{"formula": "MgAl2O4", "sg": "Cmcm", "case": "Bi substituting for Mg, 1 in 10", "xc": "GGA-PBEsol", "ΔE_sub [eV]": 8.98}
{"formula": "InGa7P8", "sg": "Amm2", "case": "N dopant on a P site (site 3 of 4), substituted fraction x = 1/16", "xc": "r²SCAN", "ΔE_sub [eV]": 1.33}
{"formula": "CaAg2In5", "sg": "Immm", "case": "Li dopant on an Ag site, substituted fraction x = 1/6", "xc": "r²SCAN+SOC", "remark": "doubtful: it includes the strain energy of another functional's geometry", "ΔE_sub [eV]": -0.33}
{"formula": "Ti12AgIn3", "sg": "P4/mmm", "case": "Si dopant on an In site (site 2 of 2), substituted fraction x = 1/6", "xc": "r²SCAN+SOC", "remark": "doubtful: it includes the strain energy of another functional's geometry", "ΔE_sub [eV]": -1.11}